First-principles data

crystal; case; method; remark; energy of the pre-reaction complex relative to the gas-phase molecule and the bare glass [eV]
a-Si:H (10% H, H₁₂Si₁₀₈ cell); reaction Si-H + NH3 → Si-NH2 + H2 of one molecule with one Si-H bond, at one 1.5 Å bond picked as typical, with the attacked Si bonded to H at 1.50, Si at 2.33, Si at 2.35 and Si at 2.48 Å, and the leaving H to 1 Si; r2SCAN on r2SCAN+rVV10 geometries; "not checked against measurements; a learned potential made the glass; other bonds change too; some cells of the glass have a lower form; the molecule is no longer intact at the start"; 0.88